Computed values

formula, case, theory, remark, result
ordered Mg0.5Cd0.5I2, nanosheet, DFT (PBEsol), -, conduction band minimum below the vacuum level 4.00 eV
Ruddlesden-Popper MnO4Sr2, "neutral Cu interstitial defect, 28-atom cell, chemical potentials of the pure elements", PW91, doubtful: it includes the strain energy of another functional's geometry, defect formation enthalpy ΔHf 3.49 eV